compound, system, method, remark, result
a free-standing (-111) film of 8 cation layers cut from monoclinic (P21/c) HfO2, bare, r2SCAN+rVV10, not checked against measurements, average bond length of 2-fold coordinated surface O 1.97 Å; ⟨q_Bader⟩ of surface O_2c -1.21 e; average bond length of 3-fold coordinated surface O 2.13 Å; ⟨q_Bader⟩ of surface O_3c -1.33 e; average bond length of 4-fold coordinated surface O 2.18 Å; ⟨q_Bader⟩ of surface O_4c -1.35 e
Pca2_1 Hf0.5Zr0.5O2 (100) slab in vacuum (6 cation layers), "c is the polar axis, cation planes alternate between Hf and Zr, in-plane strain +3% (biaxial), nothing adsorbed", r2SCAN+rVV10, not checked against measurements; it may have no barrier to the lower form; only metastable, mean M–(μ_2-O) bond distance on the face with positive bound charge 1.96 Å; ⟨q_Bader⟩ of O_2c at the positive polar surface -1.20 e; mean M–(μ_3-O) bond distance on the face with positive bound charge 2.16 Å; ⟨q_Bader⟩ of O_3c at the positive polar surface -1.35 e
unsupported 8-cation-layer ZrO2 (011) slab cleaved from the monoclinic P21/c phase, "2×1 surface cell, no adsorbates", r2SCAN+rVV10, not checked against measurements, average bond length of 2-fold coordinated surface O 1.98 Å; ⟨q_Bader⟩ of surface O_2c -1.21 e; average bond length of 3-fold coordinated surface O 2.14 Å; ⟨q_Bader⟩ of surface O_3c -1.33 e